| Crystal | Case | Theory | Remark | Result |
|---|---|---|---|---|
| single Ru adatom on monolayer h-BN under 1.5% of biaxial tension | - | r2SCAN+rVV10 | - | shortest interatomic distance to N at the top of the lowest hopping barrier 2.16 Å; saddle-point height over the outermost atom of the clean surface, lowest-energy hopping path 2.02 Å; q_Bader at the saddle point of the easiest hop 0.18 e; magnitude of the adatom's Hirshfeld spin moment at the transition state of the lowest-barrier hop 1.86 μ_B |
| hydroxylated monoclinic HfO2(001), with 7.6 bridging OH per nm² | Cl atom (in AlCl2; bonded to Al) of the adsorbed product of the step O-H* + AlCl3 → O-AlCl2* + HCl, coverage 0.95 per nm² | HSE06 ΔSCF on r2SCAN+rVV10 geometries | its lab check passed, but had no case like this; the product may have lower forms | Cl 2p3/2 core ionization energy (relative to the vacuum level of the surface with no adsorbate, calibrated using one experimental peak) 203.54 eV |
| pristine Si(001)(2×1) | band of the antisymmetric B-H stretch of BH2 bonded to C and Si (one mode per cell) at the reacting site after the step BH3(g) → BH2* + H* (at the two atoms of one dimer (bare Si and bare C)), slab model with a cell area of 2.4 nm² | r2SCAN+rVV10 | the product may have lower forms | mean length of the bonds involved in the stretch 1.198 Å; interatomic force constant along the bond axis, from the Cartesian Hessian 21.0 eV/Å² |
| vacancy on the Ga site near the interface of Al2O3 and As-terminated In0.5Ga0.5As (001) | site 2.4 Å inside In0.5Ga0.5As from interface 1, where the upper (001) face of In0.5Ga0.5As, terminated by As, meets Al2O3, with 4 As nearest neighbours | DFT-HSE06 | one site in one model; includes a wider rearrangement of the stack; the carrier is trapped on other atoms nearby; not converged with the cell's size; this method missed its lab check | U_eff (q = -2) -0.35 eV |
| third TS of the aqueous MoO2(OH)-OMoO2OH + H3PO4 reaction (Mo-O bond-breaking pathway, cluster model of MoO3) | 2 further explicit waters, etchant at 1 mol/L, a path on which the metal first binds the new group; at this point: Mo-O breaks | B3LYP-D4/C-PCM | - | r(Mo–O_leaving) 3.290 Å; magnitude of the imaginary vibrational frequency 98 cm⁻¹ |
| hydroxylated monoclinic ZrO2(-111) surface bearing 4.5 bridging OH per nm² | reaction O-H* + Zr(MeCp)2Me(OMe) → O-Zr(MeCp)2(OMe)* + CH4 (first ligand exchange), computational cell spanning 1.33 nm^2 | transition-state theory on HSE06-D3(BJ)//r2SCAN+rVV10 | r2SCAN+rVV10 missed its lab check on barriers | base-10 log of the elementary-step rate constant, in s⁻¹, from the adsorbed initial state at 100 °C 5.4; base-10 log of the elementary-step rate constant, in s⁻¹, from the adsorbed initial state at 200 °C 7.0; base-10 log of the elementary-step rate constant, in s⁻¹, from the adsorbed initial state at 300 °C 8.1; base-10 log of the elementary-step rate constant, in s⁻¹, from the adsorbed initial state at 400 °C 8.9 |
| bare cubic TaN(100), distorted | Zr atom (bonded to 4 N, and to N of the surface) of intact adsorbed Zr(NEtMe)4, coverage 0.65 per nm² | r2SCAN ΔSCF on r2SCAN+rVV10 geometries | not checked against measurements; the thin slab distorts; the surface is metastable, as it has a lower form; the slab is probably too thin, so it may be 0.4 eV off; less sure for a transition metal in a compound | core-level Zr 3d5/2 binding-energy shift (relative to Zr bonded to 4 N in gaseous Zr(NEtMe)4, after adding the adsorbate-free surface's work function) -1.34 eV; initial-state part of the Zr 3d5/2 shift (relative to Zr bonded to 4 N in gaseous Zr(NEtMe)4, after adding the adsorbate-free surface's work function) 1.53 eV; final-state (screening) part of the Zr 3d5/2 shift (relative to Zr bonded to 4 N in gaseous Zr(NEtMe)4, after adding the adsorbate-free surface's work function) -2.87 eV |
| H interstitial in amorphous In-Ga-Sn-Zn-O with atomic ratio In:Ga:Sn:Zn = 2:1:1:2 | mean for O sites with a first coordination shell of 1 In, 1 Ga and 1 Zn | DFT-r2SCAN | a learned potential made the glass; not checked against measurements | relative site energy versus the average O site (q = +1) -0.14 eV |